First-principles data

* 1T-TiS2 in P-3m1, sheet, 3 layers: LDA DOS within ~0.2 eV of E_F 0.160 states/eV per atom
* BaNb₇O₉ in #123: optB86b-vdW DOS within ~0.4 eV of E_F 0.292 states/eV per atom
* Ti₂NbCo₃ in #74: r2SCAN cell volume per atom 13.1 Å³ per atom
* ScZrP₂ in #123, boron substitutional on phosphorus (next to 2 Sc and 4 Zr), 1 in 16: v2-sregTM DOS within ~0.4 eV of E_F 0.299 states/eV per atom